first intermediate along the pathway for aqueous Zr–O cleavage by H3PO4 in ZrO2 modeled as the Zr(OH)3-OZr(OH)3 cluster, no further explicit waters, etchant at 1 mol/L, a path on which the metal first binds the new group; at this point: with the bond whole and a new group other than water on the metal by ωB97M-V/SMD//B3LYP-D4 => Zr(central)–O(leaving) Wiberg index 0.89, IAO net charge q(Zr) of the central atom 1.81 e, IAO charge on the leaving O -0.81 e